Computed values

transition-state theory on optB88-vdW//r²SCAN+rVV10 (no better than guessing on published processes) gives the initial uptake of (cyclopentadienyl)trimethoxohafnium with no inhibitor on bare W(110) vs. amorphous Si3N4 (4.3 nm⁻² NH2, 4.3 nm⁻² NH) (precursor at 10 Pa) (remark: r2SCAN+rVV10 missed its lab check on sticking probabilities; first steps on ideal surfaces, not a film's selectivity; one patch of a glass that a learned potential made; the slab has a lower form; this approach missed its lab check on selectivity; uptake on W(110) may be too high) a log10[uptake rate on W(110) / uptake rate on Si3N4] at 150 °C of 3.2, a log10[uptake rate on W(110) / uptake rate on Si3N4] at 250 °C of 3.8 and a log10[uptake rate on W(110) / uptake rate on Si3N4] at 350 °C of 4.5.